First-principles data

low-cristobalite SiO₂(101) (single-silanol coverage: 4.9 nm⁻²), band of the antisymmetric C-H stretch of CH3 bonded to Ga (4 modes per cell) at the reacting site after the step O-H* + GaMe3 → O-GaMe2* + CH4, 1.6 nm² cell by rev-vdW-DF2 (remark: such values missed their lab check in r2SCAN+rVV10; the product may have lower forms) => intensity-weighted ⟨ν̃_harm⟩ 3034 1/cm
Re at the Mo/TiN coincidence phase boundary, (110) plane of Mo against the N-terminated (111) plane of TiN, substituting for Mo 2.9 Å from the interface plane, one solute atom per 0.98 nm², matched at 14:13 surface cells, rotated by 0.8°, TiN strained by 0.2% and -2.7% by r2SCAN meta-GGA (remark: not checked against measurements; an idealized interface, with no sites tried inside the TiN) => segregation energy from substitutional solution in bulk molybdenum (negative when the solute is bound) -0.21 eV
a (001) superlattice of rutile TiO2 and HfO2, 5 and 1 cation planes in turn, stress-free, space group C2/m by HSE06 on r2SCAN+rVV10 geometries (remark: not checked against measurements; the rutile cell can't hold a distortion that may lower it) => calculated VBM–CBM gap 3.6 eV
Si(100)-(2×1), with one H on each dimer atom, reaction Si-H* + PH3 → Si-PH2* + H2, 1.18 nm² cell, gas at 10 Pa by transition-state theory on optB88-vdW//r2SCAN+rVV10 (remark: r2SCAN+rVV10 missed its lab check on sticking probabilities; with estimated vibrations) => log10 of the forward rate constant from the adsorbed state (s⁻¹) at 250 °C -8.6
Ga₂O₃ in the amorphous phase, Ga atom (bonded to 5 O at 1.83 to 2.13 Å), defect-free, quenched sample 1 by r2SCAN with semicore states (remark: such values missed their lab check; a learned potential made the glass) => ⁷¹Ga NMR quadrupolar coupling parameter C_Q -19.0 MHz
GaF₃(011̄2) (5-fold-coordinated site), reaction Ga* + 3 F* + SiI4(g) → Ga vacancy + GaF2I(g) + SiFI3(g) at a top Ga atom (originally bonded to 5 F), 2.01 nm² cell by rev-vdW-DF2//r2SCAN+rVV10 (remark: r2SCAN+rVV10 missed its lab check on which materials etch) => overall reaction energy per atom removed 2.60 eV
Si_3≡C• defect near the interface of SiO₂ on the polar faces of 4H-SiC, 0.8 Å into the 4H-SiC from interface 2, the C face, (000-1), of 4H-SiC against SiO2, total charge 0, reaction: C• + H2O → C-OH + H by HSE06 hybrid DFT (remark: one path at one site in one model; the released atom ends up bonded, not free; an end point may not be fully relaxed; the path dips below its start; not checked against measurements) => initial-state energy, EIS, with the lone neutral dangling bond and H₂O in the gas phase as the energy zero -0.09 eV
4H-SiC (space group P63mc), Li on Si's site, 4H polytype, quasi-cubic (k) Si site, charge -3, no free-carrier scattering, 1e20 defects/cm³, averaged over directions by HSE06 (partly with r2SCAN force constants) + T-matrix and Boltzmann transport (remark: the same calculation in r2SCAN missed its lab check on dopants that give free carriers; the defect's scattering is probably a little low) => lattice thermal conductivity at 300 K with a boundary scattering length of 20 nm 27.6 W/(m·K), lattice thermal conductivity at 300 K with a boundary scattering length of 100 nm 66.2 W/(m·K), lattice thermal conductivity at 300 K with a boundary scattering length of 1000 nm 146 W/(m·K)
OH-terminated amorphous Al₂O₃ (7.2 OH nm⁻²), reaction [C2H5O]* + Hf(NMe2)4 → NMe2* + [C2H5O]Hf(NMe2)3 (Hf(NMe2)4 = tetrakis(dimethylamido)hafnium) at a full inhibitor layer of ethanol (bound by EtOH + OH* → C2H5O* + H2O; 5.4 per nm²), 1.11 nm² cell by ωB97M-V//r2SCAN+rVV10 (remark: not checked against measurements; one patch of a glass that a learned potential made; the separated products may be too high; the slab has a lower form) => E(separated products) − E(separated reactants) 1.07 eV
Cl on O's site in amorphous In-Zn oxide (In:Zn = 2:1), at an O site originally bonded to In at 2.11 Å, In at 2.14 Å, In at 2.16 Å, Zn at 2.39 Å, Fermi level at the conduction band minimum, against ½Cl2 and ½O2 by HISS (remark: a learned potential made the glass; not checked against measurements; one site in one model; includes a lasting rearrangement of the glass) => formation energy in charge state -1 2.40 eV
Ge at the Cu(111)/Ru(0001) coincidence interface, substituting on the most open Cu site, one solute atom per 0.72 nm², matched at 13:12 surface cells, rotated by 16.1°, Ru strained by -2.7% and -2.7% by r2SCAN meta-GGA (remark: not checked against measurements; an idealized interface, with no sites tried inside the Ru) => segregation energy from substitutional solution in bulk copper (negative when the solute is bound) -0.34 eV
amorphous InGaZnO4 of low density (4.75 g/cm³), O atom (bonded to 1 In, 1 Ga and 1 Zn; 2.95 Å from the defect) at interstitial H (charge -1; as H on metal; nearest metals In at 1.8 Å, Ga at 2.7 Å, Zn at 2.8 Å, Ga at 3.1 Å and In at 3.3 Å) by LAK on r2SCAN geometries (remark: such values missed their lab check; a learned potential made the glass; usually not the lowest form at this charge) => ¹⁷O C_Q 5.34 MHz
hexagonal 2H-WS₂ (P63/mmc) with W sites 3.12% occupied by Nb (5.7×10²⁰ dopants/cm³), bulk layered crystal, periodic array of neutral dopants, at the undoped r2SCAN+rVV10 lattice, no spin-orbit coupling by r2SCAN on r2SCAN+rVV10 geometries (remark: not checked against measurements) => energy of the conduction valley at 0.25 of the way from K to H relative to the band edge (undoped host) 0.168 eV, change on doping in the energy of the conduction valley at 0.25 of the way from K to H relative to the band edge 0.014 eV
cobalt-doped tetragonal Hf₀.₅Zr₀.₅O₂ (space group P42/nmc) with Co on 3.12% of its cation sites and compensating vacancies on 1.56% of its O sites, stress-free, one quasi-random Zr16Hf15CoO63 cell by r2SCAN meta-GGA (remark: not checked against measurements; the cell is held, and may deform if free) => ε∞ (mean) 4.89
V_O in a TaC(001)/m-HfO₂(001)/TaC(001) stack, 4.6 Å from the electrode's outer plane at interface 1, in the monoclinic HfO2, at a site bonded to 3 Hf, 7.5×10¹³ per cm² by r2SCAN meta-GGA (remark: one site in one model) => charge state of the defect when the electrode sets the Fermi level 0.00 e, Bader charge transfer from defect to electrode, in electrons gained by the electrode -0.02, shortest distance between Hf atoms across the vacancy 3.38 Å
rhodium (space group Fm3̄m), in biaxial tension in (110), equal strains in the plane, free along its normal by r2SCAN meta-GGA (remark: run without spin, though a magnetic state lies lower at the highest stress; past the first instability in r2SCAN) => stored elastic energy when biaxially strained by 10% 371.2 meV atom⁻¹, stored elastic energy when biaxially strained by 12% 499.9 meV atom⁻¹, stored elastic energy when biaxially strained by 14% 634.9 meV atom⁻¹, stored elastic energy when biaxially strained by 16% 771.6 meV atom⁻¹, stored elastic energy when biaxially strained by 18% 905.3 meV atom⁻¹